DFT results

r2SCAN+rVV10 run on LaYBr6 (C2/m) finished: exfoliation energy = 11.6 meV/Å², exfoliation energy = 70 meV/atom, layer ionisation energy = 7.57 eV, layer electron affinity = 3.55 eV
r2SCAN+rVV10 run on CrPSeS3 (C2/m, no. 12) finished: exfoliation energy = 16.6 meV/Å², exfoliation energy = 57 meV/atom, layer ionisation energy = 6.27 eV, layer electron affinity = 4.65 eV, layer thickness between outermost nuclei = 3.68 Å